crystal	symmetry	case	functional	remark	result	measured
GaIn₂NaBr₄	P2/m	-	r2SCAN	-	hole effective mass (harmonic mean over directions) 0.300 m_0	-
o-HfO₂	Pca2₁	-	r2SCAN	-	lowest optical phonon frequency at Γ (imaginary shown as negative) 124.5 cm^-1; average κL at 300 K 11.46 W/m·K; directionally averaged lattice thermal conductivity at 300 K without isotope scattering 11.49 W/m·K	HfO2 (monoclinic, P21/c): thermal conductivity = 1.14 W/(m K)
Ru₂NiZr₂Hf	I4mm	-	r2SCAN	-	average volume per atom 16.9 Å³ per atom	-
Al₂InYN₄	I-4	-	HSE06	doubtful	hole effective mass (harmonic mean over directions) 1.275 m_0	-
Ta₂La₄Na₂S₁₁O	P1	-	PBEsol	-	ΔHf -1.77 eV atom⁻¹	-
Si₃GeSn₂	I-4m2	+3% (001) biaxial strain	r2SCAN	doubtful: the gap is so narrow that the bands may be crossed or inverted	calculated electronic band gap 0.06 eV	-
Ta₂K₃PO₉	P-3m1	-	MVS	-	electron effective mass m* 0.60 m_0	-
CdCu₂GeSe₃Te	Cm	uniaxial strain ε = -0.5% along [010]	vdW-DF3-opt2	-	strain energy 0.148 meV per atom; uniaxial tensile stress (negative in compression) -0.282 GPa	-
Mg₂GeSe₄	Fd-3m	at p = 1.5 GPa	HSE12	-	calculated electronic band gap 0.56 eV	Mg2GeSe4 (orthorhombic, Pnma) at ambient pressure: band gap = 2.02 eV (single crystal)
PbMg₄SiO₈	P3m1	-	RS-DDH	-	calculated electronic band gap 4.77 eV	-
InPd₄Lu	F-43m	-	SevenNet-0 (machine-learned potential)	-	speed of sound (longitudinal, polycrystalline) 4.051 km/s; S-wave velocity of the polycrystalline material 1.581 km/s; Debye temperature ΘD from the average sound velocity 203.3 K	-
YZrCu2Ge2	P-6m2	-	PBEsol	-	average volume per atom 17.2 Å³ per atom	-
V₂SSe₂Te	P3m1	-	r2SCAN+D3(BJ)	-	average volume per atom 21.2 Å³ per atom	-
Sn₂ReHfS₈	C2/m	-	GAM	-	mean density of states in a window of roughly ±0.4 eV centred on EF 0.500 states/eV per atom	-
InPd₉Sb₂	P-3m1	-	rev-vdW-DF2	-	average volume per atom 16.2 Å³ per atom	-
Ga₃InSb₄	Pm	-	r2SCAN	-	average volume per atom 30.4 Å³ per atom	-